Computed values

vapor-phase HCOOH addition to WO2Cl2 producing WO(HCOO)(OH)Cl2 | PW6B95-D3(BJ)//ωB97X-D3(BJ) (remark: not checked against measurements; part of the path wasn't followed, so the barrier may be higher) | enthalpy change at 298 K from the separated reactants to the singlet activated complex of step 1 of 2 -33.1 kJ mol⁻¹